Calculated properties

Zr5O2N5 (C2/m), (001) surface plane; DFT-r2SCAN; surface energy 1.46 J/m2
pyrochlore Hf2Y2O7, (111) surface plane; DFT-r2SCAN (remark: may be polar); surface energy 1.60 J/m2